With DFT (r2SCAN), we obtain for BeAl2SiAs4 (space group I-42m) a theoretical band gap of 1.5 eV.
With DFT (r2SCAN), we obtain for ZrBa4As4 (space group P21/c) an atomic volume of 37 Å³/atom.